First-principles data

1. CaYPd4Al2 in P-6m2, hexagonal, (11-20) facet, 10.8 Å thin film: r²SCAN mean distance to the nearest neighbour 2.636 Å, distance between the film's outermost nuclei 8.812 Å, shortest distance between two atoms 2.505 Å
2. YInSe3 in P21/m, monoclinic, (100) facet, 13.9 Å thin film: r²SCAN mean distance to the nearest neighbour 2.641 Å, distance between the film's outermost nuclei 12.03 Å, shortest distance between two atoms 2.517 Å
3. W2Cr, (101) film, about 12 Å thick ({310} on the underlying cubic axes), with Si for the outermost W: PBEsol mean distance to the nearest neighbour 2.527 Å, height between the outermost atoms 9.994 Å, distance from a replaced site to the nearest atom of the rest of the film 2.445 Å
4. BiSb3S2Te4 in Pm, sheet, 2 layers: HSE06+D3 mean distance to the nearest neighbour 2.778 Å, height between the outermost atoms 17.56 Å, mean spacing of the layers 10.18 Å
5. Sr4RhAg in C2/c, monoclinic, (110) facet, 14.3 Å thin film: r²SCAN mean distance to the nearest neighbour 3.123 Å, distance between the film's outermost nuclei 12.31 Å, shortest distance between two atoms 3.001 Å
6. Cs2PdBi2 in Cmcm, orthorhombic, (010) facet, 22.7 Å thin film: HSE06 mean distance to the nearest neighbour 3.133 Å, distance between the film's outermost nuclei 21.17 Å, shortest distance between two atoms 2.752 Å
7. Sc6Ga2N in Fm-3m, cubic, (111) facet, 5.0 Å thin film: r²SCAN mean distance to the nearest neighbour 2.363 Å, distance between the film's outermost nuclei 2.628 Å, shortest distance between two atoms 2.186 Å
8. Pd in Fm-3m, cubic, (111) facet, 17.9 Å thin film: r²SCAN mean distance to the nearest neighbour 2.760 Å, distance between the film's outermost nuclei 15.78 Å, shortest distance between two atoms 2.757 Å